## Al in place of Hf paired with a vacancy of O at the 180° domain wall on (010) in polar orthorhombic (Pca21) HfO2, with the tetragonal pattern reversed and the polar layers in register, which is locally Pbca, charge +1, defect at (0, 0, 0) and (-0.25, -0.25, 0.25) of the non-polar parent's cell, 3-fold O site, one defect per 53 Å² of wall
r²SCAN+rVV10 results
remark: not checked against measurements; uncorrected for its images' field, which can attract the wall
absolute energy difference between the two domains: 0.000 eV

## the gas-phase reaction GaMe2(NHiPr) → GaMe2 + NHiPr
a collision-limit estimate on ωB97M(2)//PBE0-D3(BJ) results
remark: not checked against measurements
log10 of the upper limit to the high-pressure-limit rate constant (s⁻¹) at 200 °C: -21.4
log10 of the upper limit to the high-pressure-limit rate constant (s⁻¹) at 300 °C: -14.1
log10 of the upper limit to the high-pressure-limit rate constant (s⁻¹) at 400 °C: -9.1

## monoclinic HfO2 (P21/c), F on O's site, in its lowest form at each charge
HSEsol results
remark: not checked against measurements
algebraically smallest eigenvalue of Pij, the elastic dipole tensor, in the +1 charge state with EF at the valence-band edge (positive if the crystal expands): -3.8 eV
intermediate principal component of the defect elastic dipole in charge state +1, Fermi energy at the valence-band maximum, positive for a defect that expands the host: 0.6 eV
largest elastic dipole eigenvalue at charge +1, Fermi energy at the valence-band maximum (positive if the lattice expands): 3.0 eV

## oxygen vacancy in amorphous In₂O₃, 180-atom sample no. 1
HISS + transition-state theory with r²SCAN prefactors results
remark: a learned potential made the glass; not checked against measurements; corrected for the glass's own relaxation; a lower path may be missing
Ea(D) of the defect (q = +2, 100–400 °C): 0.95 eV
log D0 (base 10, D0 in cm²/s) from the Arrhenius relation D = D0 exp(-Ea/kT), q = +2, 100 to 400 °C: -1.0

## gaseous [(AlMe2(OiPr))2]⁺, doublet, cation of: isopropoxodimethylaluminium dimer
ωB97X-D3(BJ) results
algebraically smallest Hirshfeld charge of an individual aluminum atom: 0.50 e
most positive Al net atomic charge by Hirshfeld partitioning: 0.58 e
minimum Hirshfeld partial charge on any one CH3 ligand: -0.18 e
maximum Hirshfeld charge on a single methyl ligand: 0.24 e
Hirshfeld charge on each isopropoxo ligand: 0.04 e
least positive Hirshfeld spin population of any aluminum atom: 0.00

## beta-Ga₂O₃, interstitial nitrogen atom, net spin 1 μB at charge +2 and 2 μB at charge +1, in a metastable form at charge +2
DD-r²SCAN results
remark: such values missed their lab check
vertical emission energy for radiative electron capture at charge state +2: 1.78 eV
E_opt (vertical), electron photoionization to the conduction band from charge +1: 5.41 eV

## the reaction CH2OH* → HCHO* + H* on N/Ti-terminated TiN(100)
optB88-vdW//rev-vdW-DF2 results
remark: the same calculation in rev-vdW-DF2 missed its lab check
activation energy (Ea) relative to the adsorbed reactant state: 0.69 eV

## cleavage by aqueous OH⁻ of the Si–N bond in the hydrogen-rich nitride or polysilazane cluster model SiH₃-NHSiH₃, 3 further explicit waters, etchant at 1 mol/L, associative path
ωB97M-V/C-PCM//B3LYP-D4 results
remark: this method missed its lab check
Gibbs energy change ΔG for forming the prereaction complex from the separated reactants at 25 °C: 33.9 kJ/mol
free energy of the Si–O bond-forming transition state TS1 relative to the isolated reactants at 25 °C: 39.8 kJ/mol
Gibbs energy of the addition intermediate at 25 °C measured from the isolated reactants: 14.9 kJ/mol
G_rel of transition state 2 (H transfer and Si–N bond rupture, 25 °C, zero at the isolated reactants): 42.3 kJ/mol
ΔG(separated reactants → product complex) at 25 °C: -32.6 kJ/mol

## Os (#194), shear displacement of 1/3[-12-10] across the (10-10) slip plane, under 2% compressive biaxial strain in the plane
PBEsol on r²SCAN geometries results
remark: not checked against measurements
unstable stacking-fault energy, relaxed only along the normal: 1382 mJ/m²

## Cl-terminated Si(001)-(2×1), reaction PH3(g) + Cl* → PH2* + HCl(g) (exchange with a surface group; the two bonds swap partners) at a surface Si atom, 2.36 nm² cell
ωB97M-V//r²SCAN+rVV10 results
remark: not checked against measurements
energy of adsorption before reaction, with negative values for bound states: -0.14 eV
reaction energy from separated reactants to separated products: 0.46 eV
pre-desorption reaction energy, from separated reactants to adsorbed products: 0.72 eV

## slab model of the orthorhombic Pca21 ZrO₂ (011) surface (free-standing, 8 cation layers), polar axis c, with 1 × (O replaced by 2 Cl) on each face per 38 Å² cell, faces named by its polarization as cut
one-shot HSE06 on r²SCAN+rVV10 orbitals and geometries results
remark: not checked against measurements; the film left that phase as it relaxed, and what it became depends on the search; the k-mesh can miss a band edge
ionization potential of the positively poled surface: 8.92 eV
IP on the negative side of the polarization: 8.92 eV
Eea (positively polarised face): 3.79 eV
EA of the negatively polarized surface: 3.78 eV
theoretical band gap (counting any surface states): 5.14 eV

## reaction Mo(N(CH3)2)3N* → Mo(N(CH3)2)3* + N* on Mo/N-terminated β-Mo2N(001)
harmonic transition-state theory on RPBE//rev-vdW-DF2 results
remark: no saddle, as the path falls straight to the products
log10 k_fwd (s⁻¹) at 200 °C: 2.3
log10 k_fwd (s⁻¹) at 300 °C: 4.1
log10 k_fwd (s⁻¹) at 400 °C: 5.4
log10 of the backward rate constant in site⁻¹ s⁻¹ at 300 °C and unit coverages: 3.7